First-principles data

crystal	case	method	remark	quadrupole coupling C_Q of ¹⁷O [MHz]
amorphous InGaZnO₄ with a low mass density of 4.75 g cm⁻³	O atom (bonded to 1 In, 1 Ga and 1 Zn at 1.80 to 2.07 Å), quenched sample no. 1, free of defects	HSE06 on r2SCAN geometries	such values missed their lab check; a learned potential made the glass	5.46